Simulation summary

| Compound | Symmetry | Functional | Result |
|---|---|---|---|
| Cs2UBr5Cl | I4mm | r2SCAN+U | electron effective mass for density of states calculations 7.7 mₑ; effective conduction band density of states (300 K) 5.4e+20 cm⁻³; CB1–CB2 separation within the CBM spin channel 0.00 eV; energy of the opposite-spin conduction band minimum above the CBM 0.98 eV; hole effective mass 8.7 mₑ; valence-band density-of-states effective mass 3.7 mₑ |
| PbRuF6 | P-1 | r²SCAN | Ru–F nearest-neighbor distance 1.90 Å; Pb–F nearest-neighbor distance 2.47 Å |
| U3Co3Sb4 | I-43d | r²SCAN | average QTAIM atomic volume of U 21.0 Å3; average QTAIM atomic volume of Co 14.5 Å3; average QTAIM atomic volume of Sb 25.0 Å3 |
| BaMgAl2Si | Imm2 | r²SCAN | shear modulus 39.6 GPa; Young's modulus 95.3 GPa; Poisson's ratio 0.20; density ρ 3.42 g/cm^3; hydrostatic bulk modulus 52.9 GPa; universal anisotropy index A^U 0.20 |
| TlBa2O3Br | P4/nmm | HSE | calculated smallest direct band-gap energy E_g,dir 2.18 eV; calculated E_g (with SOC) 0.99 eV; calculated lowest direct energy gap with spin–orbit effects 2.15 eV |
| Ta3Pt5 | P4/mmm | r²SCAN | mean Bader charge on tantalum atoms 1.72 e; mean Bader charge on platinum atoms -1.03 e |
| Y12Co6Au | Im-3 | r²SCAN | density ρ 5.96 g/cm^3 |
| Hf4NbC4 | I4/m | r²SCAN | elastic tensor component C16 2.4 GPa |
| triclinic Cu4O(AsO4)2 | - | r2SCAN+U | average QTAIM atomic volume of Cu 10.4 Å3; average QTAIM atomic volume of As 7.7 Å3; average QTAIM atomic volume of O 13.8 Å3 |
| Ti6NiGe2 | P-62m | r²SCAN | Ge quadrupolar coupling constant C_Q (absolute value) 41.4 MHz; Ge NQR frequency ν_NQR (highest line) 6.91 MHz |
| KCu2H3P2O8F2 | C2/m | r²SCAN | electron mass parallel to the b-axis 22 mₑ; effective electron mass at 7° to the a direction 47 mₑ |
| Cr4Ir5Zn | P4/mmm | r²SCAN | total magnetic moment per atom 0.00 μB/atom |
| Y2Zn3In | Fmmm | r²SCAN | electric field gradient (EFG) V_zz at indium nuclei 9.34 ×10²¹ V/m²; EFG asymmetry parameter η at the In site 0.05; In quadrupolar coupling constant C_Q (absolute value) 174 MHz; In NQR frequency ν_NQR (highest line) 29.1 MHz |
| ScPt9Ga2 | P4/mmm | r²SCAN | Pt–Ga nearest-neighbor distance 2.75 Å; shortest Pt–Pt bond length 2.76 Å; Sc–Pt nearest-neighbor distance 2.78 Å |
| Nd12Re5C15 | P-62m | r²SCAN | bare intraband plasma frequency ħω_p 1.20 eV; lowest principal unscreened plasma frequency 0.97 eV; first (lowest) plasmon energy 14.57 eV; solar-weighted absorptance of an optically thick sample 57 %; T_vis of a 10 nm film 31 %; width of the hyperbolic region 0.00 eV |
| Sc2AgIn3 | Pmm2 | r²SCAN | calculated bandgap 0.00 eV |